compound; functional; remark; result
melt-quenched amorphous Si₀.₆₉Al₀.₃₁O₁.₅₃₂N₀.₂₀₉; DFT-r2SCAN; a learned potential made the glass; formation energy per atom -2.675 eV/atom
melt-quenched amorphous Hf₀.₈Al₀.₂O₀.₈₃₄N₀.₇₁₁; r²SCAN+rVV10; a learned potential made the glass; "mass density ρ_m 9.061 g/cm^3; tensile modulus 172 GPa; avg. CN of cations 5.64; mean bond length 2.096 angstrom; formation energy per atom -2.67 eV/atom"
melt-quenched amorphous Si₀.₈₄Al₀.₁₆O₁.₄₂N₀.₃₃₃; DFT-r2SCAN; a learned potential made the glass; static relative permittivity 5.34
melt-quenched amorphous Hf₀.₄₄Zr₀.₃₁Al₀.₂₅O₁.₁₈₄N₀.₄₆₁; DFT-r2SCAN; a learned potential made the glass; static relative permittivity 21.5
melt-quenched amorphous Ge₂₆Te₁₁Se₄₅S₁₈; r²SCAN with HSE06's shift; "a learned potential made the glass; this method failed a lab check: Tauc gap, between like materials"; theoretical E_Tauc 1.60 eV
amorphous Si76Zr15B9 oxynitride with 32% N; DFT-r2SCAN; a learned potential made the glass; static relative permittivity 7.17
melt-quenched amorphous (La₂O₃)₀.₄₂(Al₂O₃)₀.₃(Sc₂O₃)₀.₂₈; r²SCAN with HSE06's shift; a learned potential made the glass; "theoretical E_Tauc 5.57 eV; n at 633 nm 1.976"
melt-quenched amorphous (Al₂O₃)₀.₃₃₃(SiO₂)₀.₄(ZrO₂)₀.₂₆₇; DFT-r2SCAN; a learned potential made the glass; static relative permittivity 9.18
melt-quenched amorphous Si₀.₄₄Y₀.₂₈Mg₀.₂Al₀.₀₈O₁.₂₃₉N₀.₂₅₄; DFT-r2SCAN; a learned potential made the glass; theoretical band gap (tail states included) 3.67 eV
melt-quenched amorphous (SiO₂)₀.₆(MgO)₀.₄; DFT-HSE06; a learned potential made the glass; theoretical band gap (tail states included) 5.64 eV
amorphous N34Ti33Zr33; DFT-r2SCAN; a learned potential made the glass; "mass density ρ_m 5.754 g/cm^3; CN_avg 10.4; mean bond length 2.738 angstrom; formation energy per atom -1.12 eV/atom"
melt-quenched amorphous (ZnO)₀.₇₄(SiO₂)₀.₂₆; r²SCAN with HSE06's shift; a learned potential made the glass; n at 633 nm 1.808